First-principles data

We ran LAK on r2SCAN geometries on an H atom (of a hydroxyl; nearest O at 0.988 and 1.72 Å; its O has Zn at 2.07 Å (which has 5 O), Zn at 2.09 Å (5 O), In at 2.26 Å (7 O)) at interstitial H (charge +1; as a hydroxyl; nearest metals Zn at 2.2 Å, Zn at 2.4 Å, Zn at 2.7 Å, In at 2.7 Å and In at 2.9 Å) in InGaZnO$_4$ in the amorphous state (remark: such values missed their lab check, which had only other elements; a learned potential made the glass) and found that its ²H quadrupole coupling constant C_Q is 0.221 MHz and its EFG asymmetry parameter η is 0.04.